Simulation summary

With r2SCAN+rVV10, we obtain for a single layer of Ga₂S₃ adopting an α-In₂Se₃-type lattice (at +1% biaxial strain, uniform polarization reversal at fixed lattice, starting with the fourfold metal below and sixfold above, s is the path length over all atoms) (remark: not checked against measurements) an energy relative to the start at s = 2.09 Å of 73.0 meV per 5-atom cell.